mBJ predicts that orthorhombic CaSeO4 (space group Cmcm) (with the lattice vectors of CaSO4) has a theoretical smallest direct gap of 6.936 eV.
optB88-vdW gives trigonal SnPtS4 (space group P-3m1) a shear modulus (Hill average) of 27.14 GPa, a Young's modulus (Hill average) of 67.64 GPa, an elastic constant C11 of 155.7 GPa, an elastic constant C12 of 43.88 GPa and an elastic constant C13 of 22.42 GPa.
PBEsol predicts that Rb2AgAsO4 (space group P21/m) has a lattice constant a of 5.889 Å, a lattice constant b of 5.936 Å, a lattice constant c of 8.049 Å, a density of 4.938 g/cm³, a mean distance to the nearest neighbour of 2.071 Å and a β of the conventional cell of 93.19 °.
PBEsol predicts that an atomically thin sheet of In2SeS (remark: doubtful) has an electron affinity of 4.52 eV.
PET-OMat-S (machine-learned potential) predicts that orthorhombic YZr2Ni3Al3 (space group Imm2) has a formation energy of -0.62 eV per atom.
PBE+U gives monoclinic LiNiRuO4 (space group P21) a formation energy of -1.53 eV per atom.
PBEsol predicts that TaWO4 (space group I41md) has a formation energy of -2.34 eV per atom.
PBE predicts that cubic Mg2CuGe (space group F-43m) has a formation energy of 0.07 eV per atom.
HSE06 predicts that trigonal Cr5P4I4 (space group P3m1) has a theoretical band gap of 0.00 eV.
PBEsol gives trigonal In4PSb3 (space group P3m1) ((0001) biaxial strain, ε = +0.8%) a volume of 32.6 Å³ per atom.
LDA gives rhombohedral TaTe2 (space group R-3m) (+1.5% [11-20] uniaxial strain) (remark: without LO-TO splitting) a highest zone-center phonon frequency of 218 cm⁻¹.
PET-OMAD-S (machine-learned potential) predicts that tetragonal SiZrN2 (space group P4/mmm) has a lowest optical phonon at the zone centre (negative if imaginary) of -352.4 cm⁻¹.